r²SCAN+rVV10 gives In$_{2}$BiPo$_{2}$ in P$\bar{3}$m1, #164 a net magnetization of 0.00 μB/atom.